DFT results

At the r2SCAN level, antimony impurity at the CSL Σ5 (210)[001] symmetric tilt boundary in fcc copper (one solute atom per 0.86 nm²) (remark: not checked against measurements) shows a free-surface segregation energy from a substitutional site in bulk Cu (negative if bound) (solute left where the cleavage finds it) of -2.36 eV. According to r2SCAN, Ta at the coincidence interface of Cu(111) with N-terminated WC-type TaN(0001) (one solute atom per 0.66 nm², matched at 4:3 surface cells, rotated by 30°, TaN strained by -0.6% and -0.6%) (remark: not checked against measurements; an idealized interface, with no sites tried inside the TaN; the two sides sheared, so it depends on the coverage; the fracture surfaces are metastable) has a free-surface segregation energy from a substitutional site in bulk Cu (negative if bound) (solute on the Cu fracture surface) of -0.02 eV.